Simulation summary

With GGA-PBEsol, we obtain for an intermetallic PdCuSn₂(010) slab in No. 58 (thickness t = 7.0 Å) a surface energy of 1.07 J/m2.
Calculations on an intermetallic AuAg₆(112̄0) slab in No. 148 (thickness t = 3.8 Å) with GGA-PBE (remark: doubtful: it includes the strain energy of another functional's geometry) yield a surface energy of 0.82 J/m2.
Calculations on the (001) surface of CoNiSi2 in P21 (4.4 Å film) with PET-OMat-S (machine-learned potential) yield a surface energy of 1.27 J/m2.
Calculations on a (010)-oriented surface of Ta₂O₅ (tantalum pentoxide) in No. 59 (thickness t = 19.7 Å) with revPBE yield a surface energy of 0.57 J/m2.
Calculations on an intermetallic MgAl₂(010) slab in No. 65 (thickness t = 12.6 Å) with LDA (remark: doubtful: it includes the strain energy of another functional's geometry) yield a surface energy of 0.92 J/m2.
Calculations on an antifluorite lithium sulfide(110) slab (thickness t = 10.1 Å) with WC (remark: doubtful: it includes the strain energy of another functional's geometry) yield a surface energy of 0.62 J/m2.
With LDA, we obtain for an intermetallic Pd₅Ni(101̄0) slab in No. 164 (thickness t = 9.6 Å) (remark: doubtful: it includes the strain energy of another functional's geometry) a surface energy of 2.19 J/m2.
Calculations on a ZrNbBSi(112̄0) slab in No. 160 (thickness t = 3.4 Å) with WC (remark: doubtful: it includes the strain energy of another functional's geometry) yield a surface energy of 2.37 J/m2.